Calculated properties

## gaseous SeF2⁺, doublet, cation of: selenium difluoride
ωB97X-D3(BJ) results
Se(center)–F(ligand) distance: 1.657 Å
F-Se-F bond angle: 98 °

## gaseous SeF2, name: selenium difluoride
ωB97X-D3(BJ) results
Se(center)–F(ligand) distance: 1.732 Å
F-Se-F bond angle: 96 °